Formula	Space group	Method	Remark	Result
V3MoMn4	Pmmm	r²SCAN	-	ħω_p (intraband, unscreened) 4.35 eV; smallest principal value of unscreened ħω_p 4.02 eV; lowest-energy plasmon 12.76 eV; fraction of incident sunlight absorbed by an opaque specimen 45 %; visible light transmittance of a 10 nm film 23 %; spectral extent of optical hyperbolicity 0.00 eV
MgPa2S5	Pbam	r2SCAN shifted to the HSE06 gap	-	long-wavelength index of refraction 3.93; high-frequency relative permittivity 15.4; n(589 nm) 3.31; Δn(λ → ∞) 0.901; Δn(589 nm) 0.593; absorption threshold for vertical transitions at α = 1 μm⁻¹ 0.67 eV
tetragonal RuCs$_{2}$Cl$_{4}$F$_{2}$	I4/mmm	r2SCAN+rVV10 shifted to the HSE06 gap	-	calculated absorption onset relative to the band gap 1.18 eV; absorption threshold for vertical transitions at α = 10 μm⁻¹ 4.38 eV; direct absorption coefficient at 589 nm 0.00 per μm; limiting efficiency of a 0.5-micrometre-thick solar cell based on the direct absorption spectrum 1.5 %
trigonal Cu$_{2}$YHoO$_{4}$	P$\bar{3}$m1	HSE06	4f levels left out	calculated bandgap 3.95 eV